DFT results

We ran r²SCAN on 193Ir Mössbauer spectroscopy of trigonal NiIr2 [P-3m1] and found that its isomer shift against Ir metal (Ir) is 0.39 mm/s.
When Ba4Ir3O10 [P21/c] is calculated with r²SCAN, the elastic constant (C44) is 37.6 GPa, the elastic constant (C55) is 44.1 GPa, the elastic constant (C66) is 44.4 GPa, the elastic constant (C15) is 2.7 GPa, the elastic constant (C25) is 2.6 GPa and the elastic constant (C35) is -2.2 GPa.